We ran DFT-r2SCAN on V_Ga near the interface of Si₃N₄ on the polar faces of Al₀.₂₅Ga₀.₇₅N (5.8 Å into the Al0.25Ga0.75N from interface 1, the metal face, (0001), of Al0.25Ga0.75N against Si3N4, at a site bonded to 4 N) (remark: one site in one model; shallow levels aren't counted; the defect moves or rebonds away from this site) and found that its stable defect charge at E_F − E_V = 0, with E_V that of Al₀.₂₅Ga₀.₇₅N is 3 e and its stable charge state at the CBM of Al₀.₂₅Ga₀.₇₅N is -3 e. We ran DFT-r2SCAN on an N vacancy with added H near the interface of SiO2 on the polar faces of Al0.25Ga0.75N (1.3 Å into the Al0.25Ga0.75N from interface 1, the metal face, (0001), of Al0.25Ga0.75N against SiO2) (remark: one site in one model; shallow levels aren't counted; the passivant doesn't stay bonded at the defect; includes a wider rearrangement of the stack; the defect moves or rebonds away from this site; its depth differs with its charge) and found that its stable defect charge at E_F − E_V = 0, with E_V that of Al₀.₂₅Ga₀.₇₅N is 4 e. When an O interstitial near where Al₂O₃ meets the (0001) face of Al₀.₂₅Ga₀.₇₅N (0.9 Å into the amorphous Al2O3 from interface 1, the Ga face, (0001), of Al0.25Ga0.75N against Al2O3, bonded to 3 Al at charge +1, bonded to 3 Al at charge -2) is calculated with TASK (remark: one site in one model; shallow levels aren't counted; the defect moves or rebonds away from this site), the stable defect charge at E_F − E_V = 0, with E_V that of Al₀.₂₅Ga₀.₇₅N is 0.00 e and the stable charge state at the CBM of Al₀.₂₅Ga₀.₇₅N is -2 e.